DFT results

harmonic transition-state theory on RPBE//rev-vdW-DF2 run on H-elimination step cyclo[C(CHCH2)CHCHCHCH]* → cyclo[C(CHCH)CHCHCHCH]* + H* on an Ru(10-11) slab finished: log10 of the forward rate constant in s⁻¹ (200 °C) = 9.3, log10 of the forward rate constant in s⁻¹ (300 °C) = 10.0, log10 of the forward rate constant in s⁻¹ (400 °C) = 10.5, log10 of the backward rate constant in s⁻¹ (300 °C, per site at unit coverages) = 7.1
LAK on r²SCAN geometries run on amorphous In-Ga oxide (In:Ga = 1:5), Ga atom (neighbours O at 1.86, 1.89 and 1.89 Å; nearest metal Ga at 2.80 Å; 1.6 Å from the defect) with the most spin in its sphere at an O vacancy (charge +1; the missing O was bonded to 3 Ga; nearest metals Ga at 1.6 Å, Ga at 1.8 Å, Ga at 2.1 Å, Ga at 3.2 Å and Ga at 3.9 Å) (remark: not checked against measurements; a learned potential made the glass; the isotropic part lacks core polarization; this form is never the stable one in HSE06) finished: isotropic ⁶⁹Ga hyperfine coupling = 1591 MHz, principal ⁶⁹Ga hyperfine value (smallest in size) = 1522 MHz, principal ⁶⁹Ga hyperfine value (middle in size) = 1525 MHz, principal ⁶⁹Ga hyperfine value (largest in size) = 1728 MHz
r²SCAN+rVV10 run on B-site Ta substitutional in a freestanding hexagonal BN sheet (remark: depends on the cell's size; a lower bound, as the guest's own compounds aren't counted; not checked against measurements) finished: formation energy when neutral (B-rich, with Ta from bcc Ta) = 6.47 eV, formation energy when neutral (N-rich, with Ta from bcc Ta) = 3.78 eV
r²SCAN+rVV10 run on 2H-tungsten diselenide, Bi-on-Se substitution finished: unpaired electrons (charge 0) = 1, unpaired electrons (charge -1) = 0.0, local moment on the Bi atom (charge 0, in its PAW sphere) = 0.20 μB
optB88-vdW//r²SCAN+rVV10 run on a-Al2O3 with a surface OH coverage of 7.2 per nm², reaction MoCl5 → MoCl4* + Cl* at a full inhibitor layer of acetic acid (bound by AcOH + OH* → C2H3O2* + H2O; 5.4 per nm²), less one molecule per cell,, supercell area of 1.11 nm² (remark: not checked against measurements; a structure isn't fully relaxed; from a constrained structure, not a true saddle; one patch of a glass that a learned potential made; the reference layer relaxed to a lower form; the slab has a lower form) finished: transition-state energy (relative to the separated reactants) = 1.25 eV, activation barrier (from the adsorbed state) = 2.56 eV, shift of the transition-state energy by the inhibitor (inhibited less uninhibited surface, each at its best site) = 2.83 eV
r²SCAN-D4//ωB97X-D3(BJ) run on Rh(CO) + PH3 dissociation channel of the isolated Rh(CO)(PH3) molecule (remark: not checked against measurements) finished: bond dissociation energy at 0 K = 1.51 eV
ωB97M-V/C-PCM//B3LYP-D4 run on the aqueous cleavage of the Ge-O bond of GeF3-OGe(OH)3 (a cluster model of GeO2) by HF with H3O⁺, 3 further explicit waters, etchant at 1 mol/L, its parts already together, associative path (remark: this method missed its lab check; the change with temperature is unreliable) finished: log10 of the Eyring rate per bond in s⁻¹ (80 °C, 1 mol/L of preassociated etchant) = 2.8
LAK on r²SCAN geometries run on a-InGaO (In:Ga = 1:2), Ga atom (bonded to 5 O and 1 H; to 5 O without the defect; 1.84 Å from the defect) at an O vacancy holding one H (charge -1; as H on metal; the missing O was bonded to 2 In and 2 Ga; nearest metals Ga at 1.9 Å, Ga at 2.4 Å, In at 2.5 Å, In at 2.6 Å and In at 2.7 Å) (remark: such values missed their lab check; a learned potential made the glass; metals trap two of the electrons, and in HSE06 such forms are almost never as stable as charge +1) finished: quadrupole coupling C_Q of ⁷¹Ga = -14.0 MHz
r2SCAN run on zirconium nickel arsenide (Zr2NiAs2) in P63/mmc, r2SCAN-optimized geometry finished: product ρλ of resistivity and mean free path (constant mean free path, along a) = 46.2 ×10⁻¹⁶ Ω m², product ρλ of resistivity and mean free path (constant mean free path, along c) = 44.0 ×10⁻¹⁶ Ω m², product ρλ of resistivity and mean free path (constant mean free path, from the conductivity's mean over directions) = 45.5 ×10⁻¹⁶ Ω m²
r²SCAN-D4//ωB97X-D3(BJ) run on gas-phase electron-impact dissociative ionization WHF2 + e⁻ → F⁺ + WHF + 2e⁻ (remark: not checked against measurements; a ground state's spin is unsure) finished: thermochemical threshold energy at 0 K = 23.43 eV
transition-state theory on ωB97M-V//PBE0-D3(BJ) run on gas-phase reaction Rh(MeCp)(C2H4)2 + NH3 → Rh(NH2)(C2H4)2 + MeCpH (remark: not checked against measurements; the saddle lies below the separated products; the barrier from the reactants' complex may be much higher) finished: log10 of the rate per molecule in s⁻¹ under 100 Pa of the co-reactant (200 °C) = -16.8, log10 of the rate per molecule in s⁻¹ under 100 Pa of the co-reactant (300 °C) = -13.5, log10 of the rate per molecule in s⁻¹ under 100 Pa of the co-reactant (400 °C) = -11.2
HISS run on stack of Si3N4 on the polar faces of Al0.25Ga0.75N, interface 1, the metal face, (0001), of Al0.25Ga0.75N against Si3N4 (remark: one small model of the interface; the same calculation in HSE06 missed its lab check) finished: valence band offset (VBM of Al0.25Ga0.75N less that of amorphous Si3N4) = -0.66 eV, conduction band offset (CBM of amorphous Si3N4 less that of Al0.25Ga0.75N) = 1.33 eV
rev-vdW-DF2 run on AlH(CH3) adsorbed on Al-terminated γ-TiAl(110) finished: net Bader charge on the adsorbate = -0.60 e, work function change on adsorption (one adsorbate per 1.37 nm²) = 0.02 eV, highest harmonic wavenumber of the adsorbate = 3009 cm-1
r2SCAN run on amorphous mixed oxide of indium, gallium and zinc in the atomic proportions 5:1:6, Zn atom (bonded to 3 O; to 4 O without the defect; 1.74 Å from the defect) at an O vacancy (charge 0; the missing O was bonded to 2 In and 2 Zn; nearest metals Zn at 1.7 Å, In at 1.8 Å, In at 2.0 Å, Zn at 2.4 Å and Zn at 3.1 Å) (remark: not checked against measurements; a learned potential made the glass; with the core hole its sign may differ) finished: initial-state Zn 1s binding-energy shift (relative to its element's mean in the defect-free film) = 0.92 eV, initial-state Zn 1s binding-energy shift (relative to the same atom without the defect) = 0.91 eV
HSE06 on r²SCAN geometries run on amorphous In-Zn oxide (In:Zn = 1:1), In atom (bonded to 5 O; to 4 O without the defect; 3.93 Å from the defect) at an O vacancy holding one H (charge -1; as H on metal; the missing O was bonded to 2 In and 1 Zn; nearest metals In at 1.9 Å, Zn at 2.1 Å, In at 2.2 Å, In at 3.2 Å and Zn at 3.6 Å) (remark: such values missed their lab check, which had only other elements; a learned potential made the glass; the structure isn't a minimum in HSE06; it may ionize in a larger cell; metals trap two of the electrons, and in HSE06 such forms are almost never as stable as charge +1) finished: quadrupole coupling C_Q of ¹¹⁵In = -323 MHz
LAK on r²SCAN geometries run on low-density amorphous InGaZnO4 (4.75 g/cm³), Ga atom (bonded to 4 O; 3.14 Å from the defect) at interstitial H (charge -1; as a hydroxyl; nearest metals Zn at 2.6 Å, Zn at 2.6 Å, In at 2.7 Å, Ga at 2.8 Å and Ga at 3.1 Å) (remark: such values missed their lab check; a learned potential made the glass; metals trap two of the electrons, and in HSE06 such forms are almost never as stable as charge +1) finished: quadrupole coupling C_Q of ⁷¹Ga = -15.4 MHz